A Ga atom (neighbours O at 1.81, 1.85, 1.86 and 1.87 Å; nearest metal Zn at 2.99 Å; 2.36 Å from the defect) at interstitial H (charge +1; as a hydroxyl; nearest metals Ga at 2.4 Å, Zn at 2.4 Å, In at 3.1 Å, Ga at 3.3 Å and Ga at 3.3 Å) in amorphous InGaZnO₄ with a low mass density of 5.24 g cm⁻³ was studied in DFT (r2SCAN) (remark: such values missed their lab check; a learned potential made the glass), where its quadrupole coupling C_Q of ⁷¹Ga equals -14.3 MHz and its field-gradient asymmetry η equals 0.77.